First-principles data

romarchite (tin monoxide), started as P4/nmm by MACE-MPA-0 (machine-learned potential) (remark: doubtful: it includes the strain energy of another functional's geometry) → energy relative to the Cmce (form 1) structure -109.2 meV/atom